Simulation summary

| crystal | case | functional | remark | isotropic hf interaction constant a of ⁶⁹Ga [MHz] | b(⁶⁹Ga) (axial hf term, A∥ = a + 2b) [MHz] |
|---|---|---|---|---|---|
| wurtzite GaN | Fe_Ga-Cd_Ga associate, charge -1, spin 5/2, about Cs symmetry, nucleus: Ga with 4 N at 1.90 to 1.96 Å, 3.2 Å from the atom with the most spin, mean of 2 alike | r²SCAN on HSE06 geometries | the isotropic part lacks core polarization; in a test radical the isotropic part was over 25% off the all-electron value | 10.8 | 1.52 |